DFT results

crystal  space group  case  functional  remark  result
orthorhombic TiSi₂  Cmcm  exchange of a host Si atom with a neighboring Si vacancy, 2.38 Å jump with fractional vector 0, 0.12, 0.5, from the 4c Si site whose nearest neighbor is Si at 2.38 Å to an equivalent one  LAK + a wind-force scattering model  the same calculation in r2SCAN missed its lab check; the scattering model may not suit this case; its sign is often wrong in transition metals  wind effective valence times resistivity, K, with the current parallel to the atomic jump (negative sign for a wind force along the electron flow) 40 μΩ cm
amorphous In-Ga-Zn oxide (In:Ga:Zn = 2:1:1)  -  Ga atom (neighbours O at 1.83, 1.84 and 1.88 Å; nearest metal Zn at 2.89 Å; 1.74 Å from the defect) at an O vacancy (charge +1; the missing O was bonded to 1 In, 1 Ga and 1 Zn; nearest metals Ga at 1.7 Å, In at 1.9 Å, Zn at 2.0 Å, Ga at 3.2 Å and Zn at 3.5 Å)  r²SCAN  a learned potential made the glass; this form is never the stable one in HSE06  atomic s spin population ρs in the PAW sphere 0.039 electrons; p component of the local spin magnetization in the PAW sphere 0.056 electrons; d spin density integrated over the atom's PAW sphere 0.012 electrons
interstitial H in a stack of monoclinic HfO₂(001) sandwiched between TaN(001) electrodes  -  1.8 Å from the electrode's outer plane at interface 1, 7.5×10¹³ per cm²  GGA-PBEsol  one site in one model; includes a wider rearrangement of the stack; not checked against measurements  ΔEf at the gate-electrode Fermi level, H₂ molecules as reference -0.80 eV
Si(100)-(2×1) with every dimer capped by one OH and one H, the OH groups aligned on one side of the row  -  O atom (in a molecule with no bond to the surface; bonded to H and C; accepting an H bond from O, donating an H bond to O) of intact adsorbed iPrOH, coverage 0.85 per nm²  HSE06 ΔSCF on r²SCAN+rVV10 geometries  not checked against measurements  core-level O 1s binding-energy shift (relative to O bonded to H and C in gaseous iPrOH) -1.51 eV
an O vacancy with added NH near the interface of amorphous HfO2 on amorphous In2O3  -  2.0 Å into the amorphous HfO2 from interface 1  HISS  one site in one model; not checked against measurements  binding energy (positive if bound) relative to a free NH radical, charge 0 before and after 5.32 eV
amorphous SiO₂ surface bearing 4.1 OH groups per nm²  -  reaction O-H* + Mo(NtBu)2(NMe2)2 → O-Mo(NtBu)2(NMe2)* + HNMe2 (Mo(NtBu)2(NMe2)2 = bis(tert-butylimido)bis(dimethylamido)molybdenum) at a full inhibitor layer of bis(dimethylamino)dimethylsilane (bound by SiMe2(NMe2)2 + H* → SiC4H12N* + C2H7N; 2.1 per nm²), less one molecule per cell,, 1.45 nm² cell, gas at 10 Pa  transition-state theory on rev-vdW-DF2//r²SCAN+rVV10  not checked against measurements; from a constrained structure, not a true saddle; one patch of a glass that a learned potential made; the reference layer relaxed to a lower form; the slab has a lower form; with estimated vibrations  Arrhenius Ea of the reaction from the adsorbed state at 250 °C 0.46 eV; base-10 logarithm of the unimolecular rate constant from the adsorbed state in s⁻¹ at 250 °C 3.3; log10 of the reverse rate constant in s⁻¹ at 250 °C 5.7; log10 of the reaction probability at 250 °C -9.6
gaseous WCp2  -  -  PBE0-D3(BJ)//ωB97X-D3(BJ)  the singlet is spin-contaminated, so the true gap may be twice this; strong spin-orbit coupling is left out  singlet energy relative to the triplet 18.0 kJ/mol
polar orthorhombic (Pca21) Hf₀.₅Zr₀.₅O₂ with Y on 12.5% of the cation sites and Ta on 12.5% of the cation sites  -  stress-free, one quasi-random Hf12Zr12Y4Ta4O64 cell, lowest unconstrained path found for polarization reversal in 32 formula units  r²SCAN+rVV10  -  VTS per cation 34.17 Å³; calculated band gap Eg (at the transition state) 4.35 eV
(101̄4) facet of MgCl₂  -  reaction Mg* + 2 Cl* + 2 CH4(g) → Mg vacancy + Mg(CH3)2(g) + 2 HCl(g) at a top Mg atom (originally bonded to 5 Cl), 1.56 nm² cell  ωB97M-V//r²SCAN+rVV10  r2SCAN+rVV10 missed its lab check on which materials etch  ΔE_rxn per atom removed (overall reaction) 7.93 eV
gaseous RhCp(CO)(N2)  -  name: carbonyl(cyclopentadienyl)(dinitrogen)rhodium  binary-encounter-Bethe (BEB) theory on Hartree-Fock orbitals with an ωB97M-V threshold  not checked against measurements; Hartree-Fock's electronic state may differ from DFT's  peak value of the total electron ionisation cross-section Q_ion 21.0 Å²; electron energy E_max at peak ionization cross section 82 eV
chain-C6(ad) → CCCC(ad) + C2(ad) on the Al–Ni termination of NiAl(110)  -  chain-C6: a chain of bare carbon atoms  optB88-vdW//rev-vdW-DF2  the same calculation in rev-vdW-DF2 missed its lab check  activation energy (Ea) relative to the adsorbed reactant state 1.17 eV
Hf₀.₅Zr₀.₅O₂ in the tetragonal P42/nmc phase  -  clamped to the polar phase's (001) plane at -1% biaxial strain, in its own lowest orientation, one quasi-random Hf16Zr16O64 cell  LDA  the same calculation in r2SCAN+rVV10 missed its lab check  total energy relative to the ferroelectric orthorhombic (Pca2_1) film 39.3 meV per formula unit
beta-Si3N4  P63/m  Hf on Si's site, neutral  HSE  its small supercell probably lowers the symmetry  d(Hf–N) for the 3 closest N atoms 1.97 Å; stretching force constant between hafnium and each of its 3 nearest nitrogen atoms 20.2 eV/Å²; d(Hf–N) for the 4th nearest N atom 1.99 Å; bond-stretching force constant k between Hf and its 4th closest N atom 18.2 eV/Å²
polar dissociation of an isolated MoOCl(NH₂) molecule to MoOCl⁺ and NH₂⁻ by electron impact  -  -  PBE0-D3(BJ)//ωB97X-D3(BJ)  not checked against measurements; a ground state's spin is unsure  thermochemical threshold at 0 K 11.43 eV
neutral Ga atom interacting with a neutral Hg atom in vacuum  -  lowest electronic state found, head-on collision, by centre-of-mass energy  scalar-relativistic LDA  not checked against measurements  closest-approach distance at 1 eV 2.033 Å; closest-approach distance at 3 eV 1.881 Å; closest-approach distance at 10 eV 1.655 Å; closest-approach distance at 30 eV 1.420 Å; closest-approach distance at 100 eV 1.155 Å; closest-approach distance at 300 eV 0.916 Å
hydrogen interstitial (H_i) in amorphous Ga₂O₃  -  180-atom sample no. 5  DD-PBE0 + transition-state theory with r²SCAN prefactors  a learned potential made the glass; the activation energy is too high, to judge by measurements; the highest saddle's energy is only estimated  Ea of defect diffusion in charge state +1, 100–400 °C 1.39 eV; Arrhenius pre-exponential of the diffusivity as log10(D0 in cm²/s), q = +1, T = 100–400 °C -1.4